Calculated properties

* orthorhombic ordered Hf3Co2Si1.5Ge1.5 (space group Amm2): SOGGA cell volume per atom 15.0 Å³/atom